DFT results

the surface reaction between WBr5* and AlH2* giving WBr4* and AlH2Br* on tungsten (110) was studied in r2SCAN+rVV10//rev-vdW-DF2 (remark: the same calculation in rev-vdW-DF2 missed its lab check; the path may rise further; a much lower path may exist; only an estimate, as no saddle converged; further bonds break past the saddle), where its reaction barrier referenced to the separately adsorbed reactants equals 3.76 eV.

Within DFT-r2SCAN, a monolayer of SnS-type SnGeTe2 whose upper sublayer holds Ge and Te and whose lower sublayer holds Sn and Te (geometry optimization started from a polar phase) (remark: not checked against measurements; another form is lower than the polar one) is found to have a calculated band gap of 1.07 eV.

Within optB88-vdW//rev-vdW-DF2, the reaction cyclo[CH(SiCl)CHCHCHCH]* → cyclo[CH(Si)CHCHCHCH]* + Cl* on Ni/Si-terminated NiSi(010) (axes b < a < c) (remark: not checked against measurements) is found to have a reaction energy at infinite separation of the adsorbed species of 0.11 eV.

Within r2SCAN+rVV10, one Cd atom on suspended single-layer 1H-WSe2 with a pair of neighbouring V_Se in the upper face (remark: not checked against measurements; assumes that the spin changes freely) is found to have an E_a for penetration of the sheet from above, from the landing site of 4.12 eV and a penetration barrier from below, relative to the landing site of 3.84 eV.